1. Al1 Cd1 Ga1 S1 Se2 Te1 (P1): TM mixing enthalpy with respect to P1 CdGaAlSSe<sub>3</sub> and P1 CdGaAlSTe<sub>3</sub> 8.684 meV per atom
2. Al1 Cd1 Ga1 S1 Se1 Te2 (P1): HSE06 (remark: doubtful: it includes the strain energy of another functional's geometry) mixing enthalpy with respect to P1 CdGaAlSSe<sub>3</sub> and P1 CdGaAlSTe<sub>3</sub> 5.344 meV per atom